Computed values

Q: What does PBE+D3(BJ) give for BiSbSTe2 (R3m, no. 160)?
A: The directionally averaged hole effective mass (harmonic mean) is 0.119 m_0.

Task: estimate the PBE+D3(BJ) result for ordered Mg0.5Cd0.5Cl2 (P2/m, no. 10).
Answer: calculated bandgap energy 3.84 eV

Q: What does DFT (PBE) give for aktashite (Cu6Hg3As4S12) (-1% uniaxial strain along [0001])?
A: The calculated minimum direct energy gap is 0.444 eV.

Q: What does DFT (PBE) give for Al3TaO7 (Cmmm, no. 65)?
A: The formation energy from the elements is -2.38 eV atom⁻¹.

Task: estimate the DFT (r2SCAN) result for Mo4AlS8 (F-43m).
Answer: DOS near E_F (about ±0.4 eV) 0.529 states/eV per atom

Task: estimate the DFT (PBE) result for ordered Cd0.5Hg0.5S0.5Te0.5 (P2, no. 3).
Answer: formation energy from the elements -0.25 eV atom⁻¹

Task: estimate the MACE-MPA-0+D3(BJ) (machine-learned potential) result for ordered GaTe0.5Se0.5 (P3m1, no. 156) (+0.8% biaxial strain in the (0001) plane) (remark: without LO-TO splitting).
Answer: top zone-centre optical mode 268 cm^-1

Q: What does MS2 give for BaCuSnTe4 (I-4, no. 82) (remark: doubtful: it includes the strain energy of another functional's geometry)?
A: The formation energy from the elements is -0.54 eV atom⁻¹.